First-principles data

Q: What does DD-r2SCAN give for bromine on the oxygen site in baddeleyite-type HfO2 (O site with Hf coordination number 3 and average bond distance 2.08 Å, supercell moment 1 μB for charge +4, 0 μB for charge +3) (remark: it has rearranged away from the named sites; one charge is never the lowest (negative U); the host also self-traps holes; such values missed their lab check)?
A: The vertical photoionisation energy for hole release from charge state +4 is 1.82 eV.

Q: What does r2SCAN meta-GGA give for phosphorus on the silicon site in α-quartz SiO2 (P3_221) (M_tot = 1 μ_B at q = 0, M_tot = 0 μ_B at q = -1, metastable state at q = 0) (remark: one charge is never the lowest (negative U); such energies were too low in their lab check)?
A: The vertical absorption energy for exciting an electron from the defect at charge -1 to the conduction band is 5.29 eV and the Eem for hole capture at q = -1 (vertical, if radiative) is 1.32 eV.

Task: estimate the DD-r2SCAN result for interstitial iron in beta-Si3N4 (P6_3/m) (M_tot = 2 μ_B at q = 0, M_tot = 3 μ_B at q = -1, metastable state at q = -1) (remark: such values missed their lab check).
Answer: vertical absorption energy for exciting an electron from the defect at charge -1 to the conduction band 2.91 eV and Eem for hole capture at q = -1 (vertical, if radiative) 4.04 eV